## gaseous IrCp(CO)(NMe3), name: carbonyl(cyclopentadienyl)(trimethylamine)iridium
binary-encounter-Bethe (BEB) theory on Hartree-Fock orbitals with an ωB97M-V threshold results
remark: not checked against measurements; Hartree-Fock's electronic state may differ from DFT's
total electron-impact ionization cross section at 50 eV: 28.8 Å²
total electron-impact ionization cross section at 70 eV: 30.6 Å²
total electron-impact ionization cross section at 100 eV: 30.0 Å²
total electron-impact ionization cross section at 200 eV: 24.1 Å²
total electron-impact ionization cross section at 500 eV: 14.3 Å²
total electron-impact ionization cross section at 1000 eV: 8.69 Å²

## HfIr3 (Pm-3m), r2SCAN structure
r2SCAN + SOC + Boltzmann transport with a constant mean free path results
remark: the same calculation in r2SCAN missed its lab check
295 K Hall concentration (unsigned, from the mean Hall coefficient): 3.69 ×10²² cm⁻³
μH(295 K) per nm of mean free path: 1.88 cm²/Vs

## antipolar orthorhombic (Pbca) Hf0.5Zr0.5O2 with Ca on 6.25% of the cation sites and compensating vacancies on 3.12% of the O sites, stress-free, one quasi-random Hf15Zr15Ca2O62 cell
r²SCAN results
remark: not checked against measurements
calculated electronic band gap (counting any defect levels): 4.22 eV

## cobalt diantimonide (Pnnm), after r2SCAN structural relaxation, unit cell with c < a < b
LAK + Boltzmann transport with a constant mean free path results
remark: not checked against measurements
transverse orbital magnetoresistance Δρ/ρ at Bλ = 100 T nm (averaged over three axes): 0.64 %
transverse orbital magnetoresistance Δρ/ρ at Bλ = 1000 T nm (averaged over three axes): 24 %
orbital LMR at B × MFP = 100 T nm (mean of three axes): 0.18 %
orbital LMR at B × MFP = 1000 T nm (mean of three axes): 10 %

## the gas-phase dissociative electron attachment e⁻ + SiCpF2 → SiCpF⁻ (rearranged) + F
CCSD(T)//ωB97X-D3(BJ) results
remark: not checked against measurements
thermochemical onset at 0 K: 4.25 eV

## amorphous In-Ga-Zn oxide (In:Ga:Zn = 2:1:1), metal atom (of those within 4 Å) whose 1s level changes most at an O vacancy (charge +2)
HSE06 on r2SCAN geometries results
remark: such values missed their lab check; a learned potential made the glass; some sites aren't minima in HSE06; most sites include a lasting rearrangement of the glass
average absolute value of e²qQ/h (C_Q) for ⁶⁷Zn at 9 such sites occupied by zinc: 32.2 MHz
⁶⁷Zn NMR quadrupolar coupling magnitude abs(C_Q), lowest of 9 Zn sites: 17.8 MHz
greatest magnitude of C_Q = e²qQ/h for ⁶⁷Zn among 9 sites where the species is Zn: 60.6 MHz
⁶⁷Zn C_Q magnitude std. dev. (1σ, 9 Zn sites): 15.2 MHz

## amorphous InGaZnO4 slab with 12.0 H adatoms per nm² on its originally bare surface, surface unit cell of 1.16 nm²
rev-vdW-DF2//r2SCAN+rVV10 results
remark: a rebuilt layer, which a real surface needn't reach; one patch of a glass that a learned potential made
vacuum-level shift ΔE_vac from the unmodified surface, with the slab-interior potential as reference: -0.90 eV

## gallium arsenide (F-43m), silicon at a substitutional arsenic site at the extrinsic stacking fault on the (111) plane, charge q = -1, vs. the same site in the bulk on the polar fault's lower-energy side
r2SCAN (VASP) results
remark: not checked against measurements; uncertain by about 0.005 eV from the potential step across the fault
relative energy of the site with local cubic stacking 1.2 Å from the fault midplane on the cation-face side: 0.008 eV
site energy at 2.0 Å from the fault center toward the anion face (hexagonal stacking): 0.022 eV
E_site at d = 4.5 Å from the fault center (cation-face side, hexagonal layer): 0.023 eV
relative energy of the site in a cubic-stacked layer 5.3 Å from the fault centre towards the anion-terminated face: 0.007 eV
relative energy of the site in a cubic-stacked layer 8.6 Å from the fault centre towards the anion-terminated face: -0.001 eV

## gas-phase reaction Ru(cyclo[CHCHCHCHN])(EtCp) + Si(NH2)4 → Ru(EtCp)(NH2) + Si(NH2)3(cyclo[NCHCHCHCH]), second reactant: a molecular model of an amino group; surface modeled: silicon nitride
PBE0-D3(BJ)//ωB97X-D3(BJ) results
remark: not checked against measurements
enthalpy of the singlet transition state for step 2 of 2 relative to the separated reactants at 298 K: 88.5 kJ mol⁻¹

## Ru(0001)-p(2×2)-O (θ = 1/4, hcp sites), surface Ru atom (bonded to O and 9 Ru, and to O of the adsorbate; 1.1 Å below the adsorbate-free surface's top heavy atom) beside adsorbed atomic O, surface coverage 0.99 nm⁻²
r2SCAN ΔSCF on r2SCAN+rVV10 geometries results
remark: a bond of the surface opens
binding energy Eb of the ruthenium 3d5/2 level with respect to the Fermi energy after calibration to one experimental line: 280.31 eV
ruthenium 3d5/2 core-electron binding energy shift (ΔCEBE) from the same level in the substrate: 0.32 eV
initial-state Ru 3d5/2 chemical shift referenced to the substrate signal: 0.40 eV
Ru 3d5/2 core-level shift from the substrate line (final-state part only): -0.08 eV

## Hf adatom defect on a suspended 1T-HfSe2 monolayer
dielectric-dependent range-separated hybrid r2SCAN results
remark: such values missed their lab check
(0/-) level relative to the valence band maximum: 1.57 eV
(0/-) level's depth below the conduction band minimum: 0.48 eV
absolute (0/-1) transition level (vacuum level = 0): -4.92 eV

## amorphous SiO2 surface carrying 4.1 × 10¹⁴ OH/cm², band of the rock of CH3 bonded to N (mixed with the umbrella of CH3 bonded to Si; the highest in wavenumber of 4 such; one mode per cell) at the reacting site before the step O-H* + O-SiMe2(NMe2)* → (O)2SiMe2* + HNMe2 (earlier: SiMe2(NMe2)2 binds at O-H and loses NMe2 as HNMe2), 1.5 nm² supercell
r2SCAN+rVV10 results
remark: not checked against measurements; one small patch, and a learned potential made the glass
out-of-plane IR intensity per cell: 1.0 km/mol

## one Sb interstitial in FSG (SiOF) with 7% F, -1 charge state, Fermi level at the middle of the gap, averaged over supercells using the most stable site in each
HSE06 on r2SCAN geometries results
remark: not checked against measurements; the glass is a bond-switching model
E_sol vs. isolated Sb atom: 2.94 eV

## reaction Co(iPr-amd)* → Co(CH3CH(CH2)NC(CH3)NCH(CH3)CH3)* + H* on Co(0001), iPr-amd: N,N'-diisopropylacetamidinate
harmonic transition-state theory on r2SCAN+rVV10//rev-vdW-DF2 results
remark: the same calculation in rev-vdW-DF2 missed its lab check on barriers; its magnetic state may differ from rev-vdW-DF2's
log10 of the forward rate coefficient in s⁻¹ at 200 °C: 3.6
log10 of the forward rate coefficient in s⁻¹ at 300 °C: 5.3
log10 of the forward rate coefficient in s⁻¹ at 400 °C: 6.5
log10(k_rev/s⁻¹) at 300 °C, per site at unit coverages: 3.0

## an O vacancy in amorphous In-Ga-Zn oxide (In:Ga:Zn = 5:1:6), 162-atom sample no. 2
HISS results
remark: a learned potential made the glass; not checked against measurements; corrected for the glass's own relaxation
EC − ε(+2/0) with each charge state at its lowest-energy site: -0.10 eV

## interfacial Co at coincident Ru(0001)/TiN(001), on the most strongly compressed Ru site, 1.01 nm²/solute, 16:11 matched surface cells, rotated 4.3°, TiN strained by 3.1%/-0.2%
r²SCAN results
remark: not checked against measurements; an idealized interface, with no sites tried inside the TiN
segregation energy ΔE_seg from a bulk Ru substitutional site (negative if bound): -0.35 eV

## aqueous cleavage of the Si-O bond of Si(C2H5)(OH)2-OSiH3 (a cluster model of a low-k film or a silane's monolayer) by HF, extra explicit waters: 3, etchant: 1 M, mechanism: associative
ωB97M-V/SMD//B3LYP-D4 results
remark: this method missed its lab check
Gibbs free energy barrier at 25 °C (largest rise from the reactants or any preceding minimum): 70.1 kJ mol⁻¹
log10 of the Eyring rate constant per bond (s⁻¹) at 25 °C and 1 M etchant: 0.5
common logarithm of the per-bond second-order rate constant k2 in L mol⁻¹ s⁻¹ (Eyring theory, 25 °C, infinite dilution): 0.5

## reaction 1/2 [IrCl3]2(g) + 1/2 (CH3)2NNH2(g) → Ir(s) + HCN(g) + 3 HCl(g)
ωB97M(2) with measured sublimation enthalpies results
remark: the same calculation in ωB97M-V missed its lab check
ΔrH(298 K): -0.92 eV

## the gas-phase reaction In(OEt)3 → In(OEt)2 + OEt
PBE0-D3(BJ) results
remark: not checked against measurements
bond dissociation enthalpy at 298 K: 262.9 kJ mol⁻¹
ΔS_rxn at 298 K and 1 bar: 192 J/(mol K)

## the reaction CH2CH* → CH2C* + H* on Si-terminated C49-TiSi2(021) (axes a < c < b)
rev-vdW-DF2 results
remark: not checked against measurements
reaction energy at infinite separation of the adsorbed species: 0.24 eV

## uncoated TiN(100) substrate, ordered monolayer of the carboxylic acid C7H6O2 (R-COOH → RCOO* + ½ H2, R = phenyl), packing density 3.74 molecules/nm², 1 per supercell
rev-vdW-DF2 results
remark: this kind of calculation missed its lab check; such changes were mostly too negative
WF shift vs. uncoated substrate: -0.19 eV

## Si(100)-(2×1) surface with one NH2 and one H per dimer (all NH2 on the same side of the dimer row), etch step (*Si)2(*SiH)Si(NH2) + HF(g) → (*Si)2SiF(NH2) + *SiH2 (HF breaking the Si-Si dimer bond), 1.18 nm² supercell
transition-state theory on RPBE//r2SCAN+rVV10 results
remark: r2SCAN+rVV10 missed its lab check on barriers; a higher saddle may lie on the way
log10 of the reaction rate per free site in s⁻¹ from the gas phase at 1 Torr and 250 °C: -8.6
log10 of the reaction rate per free site in s⁻¹ from the gas phase at 1 Torr and 600 °C: -3.7
base-10 logarithm of the first-order rate constant in s⁻¹ for reaction of the adsorbed reactant at 25 °C: -14.9
base-10 logarithm of the first-order rate constant in s⁻¹ for reaction of the adsorbed reactant at 250 °C: -2.6
base-10 logarithm of the first-order rate constant in s⁻¹ for reaction of the adsorbed reactant at 600 °C: 4.0

## gas-phase reaction Cr(CO)5(PH3) → Cr(CO)4(PH3) + CO
PBE0-D3(BJ) results
Cr-C bond length to the leaving ligand in the reactant: 1.881 Å
total Mayer-Wiberg bond order to the leaving ligand: 0.80
relaxed bond stiffness (inverse compliance) of the bond being cleaved: 250 N/m
Bader charge of the leaving ligand in the reactant: -0.24 e
electronic bond dissociation energy without fragment relaxation: 203 kJ mol⁻¹

## gas-phase dissociation PdCl2(PMe3) → PdCl(PMe3) + Cl
B2GP-PLYP-D3(BJ)//ωB97X-D3(BJ) results
remark: not checked against measurements
ΔE_diss(0 K): 3.41 eV

## short-circuited Rh(110)/Hf0.5Zr0.5O2(001)/Rh(110) capacitor with a polar Pca2_1 film, 8 cation planes thick, ordered alloy, fcc Rh strained to fit the film, abrupt single-domain model, polarization counted from cubic fluorite, polarized from bottom to top, with one O moved from the film's outermost layer into the electrode at the top interface, one per 79 Å², neutral cell
RPBE on r2SCAN+rVV10 geometries results
remark: not checked against measurements; an unfinished lab check has two electrodes in the wrong order
energy with that O displaced into the electrode, relative to leaving it in place: 3.68 eV

## gaseous CBr3I, name: tribromoiodomethane
PBE0-D3(BJ)//ωB97X-D3(BJ) results
remark: not checked against measurements
vertical electron affinity: 1.17 eV
adiabatic electron affinity (AEA): 1.96 eV
negative-ion vertical detachment energy: 2.80 eV

## self-trapped-hole peroxide state (q = +2) in a-In-Ga-Zn-O with In:Ga:Zn = 5:1:3, on atoms up to a few Å from a valence-band-edge O atom initially bound to Zn at 2.00 Å and to In at 2.09 and 2.14 Å
r²SCAN results
remark: a learned potential made the glass; not checked against measurements, and a related check on crystals missed; a single hole may be bound too weakly; one site in one model
(2+/+) level's depth below the conduction band minimum: 0.97 eV
(2+/+) level relative to the valence band maximum: 0.19 eV

## gaseous Ru(CO)2(OH2), name: aquadicarbonylruthenium
ωB97M-V//ωB97X-D3(BJ) results
remark: not checked against measurements
adiabatic electron affinity (AEA): 0.64 eV

## the gas-phase dissociation CHCl2Br → CCl2Br + H
B2GP-PLYP-D3(BJ)//ωB97X-D3(BJ) results
remark: not checked against measurements
ΔE_diss(0 K): 3.86 eV

## reaction in water in which H2SO5 oxidizes the Si–H bond of Si(SiH3)3–H (a molecular model of silicon), 1 mol dm⁻³ preassociated etchant, 3 further water molecules treated explicitly, oxidation in one elementary step
ωB97M-V/C-PCM//B3LYP-D4 results
remark: this method missed its lab check; B3LYP-D4 and ωB97M-V disagree, so the saddle may be misplaced; probably too high, as this functional overestimates saddles with a long O-O bond
Gibbs free energy barrier at 25 °C (largest rise from the reactants or any preceding minimum): 148.9 kJ mol⁻¹
common logarithm of the transition-state theory (TST) rate per bond per second with 1 molar pre-associated etchant at 25 °C: -13.3

## shandite-type Pd3Pb2Se2, cell and coordinates from the r²SCAN meta-GGA
HSE06 results
average Fermi velocity: 4.03 ×10⁵ m/s

## perovskite SrTiO3 with 1 Ba for Sr in 4 formula units, (110) film at +2% biaxial strain, space group Pm, pseudocubic axes a ≤ b
LDA results
remark: not checked against measurements; for one orientation of the dopants
lattice parameter a: 3.896 Å
cell parameter along the b axis: 3.896 Å
cell parameter along the c axis: 3.957 Å
cell volume per formula unit: 60.03 Å^3
average M–X–M angle between connected octahedra: 173.7 degrees
largest absolute difference between a cell angle and 90°: 1.8 degrees